Computed values

Formula, Space group, Case, Theory, Result
Mg2Co3AlS8, R-3m, -, HSE06 hybrid DFT, calculated smallest direct gap 2.54 eV
La2W2N5H, Amm2, -, r2SCAN meta-GGA, magnetization M 0.00 μ_B/atom
Sb2Se3, Pnma, -, "strained cells' levels (r2SCAN, without spin-orbit coupling)", DP constant for holes 2.9 eV
Mn7(PO4)6, P-1, -, Boltzmann equation in r2SCAN, "coherence fraction κ_C/(κ_P + κ_C) at 300 K from r2SCAN BTE calculations 51.74 %; mean relative phonon linewidth at 300 K (BTE, r2SCAN) 5.18 %"
MgZn4Se5, P3m1, -, "derived from AMSET without the carriers' screening of phonons (r2SCAN's bands fitted to HSE06's, with spin-orbit coupling), and from the phonons' Boltzmann equation (r2SCAN)", peak n-type ZT at 600 K with the lattice thermal conductivity scaled from 300 K 0.0318
InGeTe, R-3m, -, r2SCAN+rVV10, upshift of the highest-wavenumber Raman line at 1% compressive linear strain 3.07 cm⁻¹
lacunar spinel GaNb4S8, -, -, r2SCAN meta-GGA, "average interband ε_2 from 800 to 2500 nm 4.28; volume-normalized absorption cross-section of a small spherical particle in water, averaged over λ = 700–1350 nm 3.6 μm² per μm³; volume-normalized absorption cross-section of a small spherical particle in water, averaged over λ = 400–700 nm 8.1 μm² per μm³"
Al2Mo3O12, Pbcn, -, HSE06 hybrid DFT, high-frequency relative permittivity 2.89; wavenumber of the lowest optical phonon at the Γ point 39 cm⁻¹; top of the phonon spectrum at Γ with the LO–TO correction applied 1068 cm⁻¹
CaMg14MnO16, P4/mmm, -, r2SCAN+U, formation enthalpy -2.95 eV per atom
CoGeSi, F-43m, -, "r2SCAN, from the optical spectrum", conduction-electron plasma energy 6.29 eV
Ba2SrTi2O7, I4/mmm, (001) surface, r2SCAN meta-GGA, ionization potential 3.34 eV
Ni, -, -, G₀W₀@PBEsol, electron lifetime at 2 eV (G0W0 on PBEsol) 3.8 fs; electron IMFP at 2 eV from PBEsol-based G0W0 4.5 nm; electron IMFP at 5 eV from PBEsol-based G0W0 1.8 nm; inelastic lifetime τ of 2 eV holes from PBEsol-based G0W0 1.5 fs; PBEsol+G₀W₀ inelastic mean free path (IMFP) of 2 eV holes 0.4 nm; PBEsol-based G₀W₀ electron inelastic mean free path ratio (majority over minority spin) at 2 eV 4.3
Fe8Al2Ge, C2/m, -, r2SCAN meta-GGA, formation enthalpy -0.12 eV per atom
Sc2SeS2, Fddd, "temperature: 300, bands: hse06, carriers: holes, doping: 19", r2SCAN's bands fitted to HSE06's (with spin-orbit coupling), HSE06+SOC band gap of the bands used 1.55 eV
V2Se3, C2/m, -, "Meep, on r2SCAN+rVV10 with the gap of HSE06", wire-grid polarizer extinction ratio at 193 nm 14.3 dB; WGP transmittance at 193 nm 25 %
Ga4SnSb2Te, I-4, temperature: 300, r2SCAN+rVV10, "LTC in the direction of easiest heat flow at 300 K from the phonon Boltzmann equation at the r2SCAN level 13.18 W/m-K; isotope-pure κ_ph at T = 300 K, averaged over directions (BTE, r2SCAN) 13.17 W/m-K; relative weight of four-phonon processes in the scattering of heat-conducting phonons at 300 K (r2SCAN Boltzmann transport) 12.0 %; cutoff MFP giving half of the total lattice thermal conductivity at 300 K by the BTE with the r2SCAN meta-GGA 157.6 nm; lattice thermal conductivity κ_a at 300 K from r2SCAN BTE calculations 13.18 W/m-K; b-axis lattice thermal conductivity at 300 K from the Boltzmann transport equation with r2SCAN 13.18 W/m-K"
Ba3In, P63/m, -, revTPSS, D_calc 4.75 g/cm³; DOS(E_F) 0.71 per eV per atom
LiNb2O5(110), Cmcm, -, r2SCAN meta-GGA, WF 3.04 eV
MgZn4O5, P3m1, -, r2SCANh, high-frequency relative permittivity 3.63; wavenumber of the lowest optical phonon at the Γ point 36 cm⁻¹; top of the phonon spectrum at Γ with the LO–TO correction applied 662 cm⁻¹
CdZnGe2P4, I-4, -, HSE06 hybrid DFT, calculated smallest direct gap 1.89 eV; calculated SOC-corrected band gap 1.85 eV; D_calc 4.36 g/cm³; ΔE vs. competing phases 10 meV/atom
La3Sn7, Cmmm, -, r2SCAN meta-GGA, modulus of rigidity (G) 30 GPa; Young's modulus 77 GPa
Ca3BN3, P4/mmm, -, r2SCAN+rVV10, magnetization M 0.00 μ_B/atom
Zr2CuSi2, C2/m, -, r2SCAN meta-GGA, formation enthalpy -0.81 eV per atom
KCuHfS3(010), Cmcm, -, r2SCAN meta-GGA, ionization potential 1.99 eV